CuZn(110) on SnO2-ended BaSnO3(001) (cubic perovskite structure) by r2SCAN+rVV10 with HSE06 band edges -> electron barrier 0.00 eV
F-43m cadmium selenide (100) on top of Pbcn rhodium(III) sulfide (100) by r2SCAN+rVV10 with HSE06 band edges -> valence offset (film less substrate) -0.67 eV, conduction offset (film less substrate) -0.42 eV
lithium(110)/Re-terminated rhenium diboride (0001) (rhenium diboride structure) interface by r2SCAN+rVV10 -> work of separation 2.13 J/m², work of adhesion (at most twice the metal's surface energy) 1.10 J/m², contact angle 0 degrees, spacing 2.36 Å
P2_13 cobalt monosilicide (110)/Pnma molybdenum trioxide (100) stack by r2SCAN+rVV10 (remark: this method failed a lab check: work of separation) -> work of separation 1.27 J/m²
Pnma beryllium aluminate (100) with a Fm-3m lanthanum monoselenide (100) overlayer by r2SCAN+rVV10 with HSE06 band edges (remark: this method failed a lab check: a barrier's change between two metals on one substrate) -> electron barrier 3.41 eV, hole barrier 4.99 eV
P2_1/c Pd7Se2(001)/C2/m alumina(100) stack by r2SCAN+rVV10 -> shortest distance across 2.22 Å, interface dipole 0.52 eV
HfN on Si(001) by r2SCAN with HSE06 band edges (remark: this method failed its lab check) -> electron barrier 0.32 eV, hole barrier 0.80 eV
Fm-3m LaTe(100) on P63/mmc MoS2(0001) by r2SCAN+rVV10 with HSE06 band edges (remark: this method failed a lab check: a barrier's change between two metals on one substrate) -> electron barrier 0.45 eV, hole barrier 0.99 eV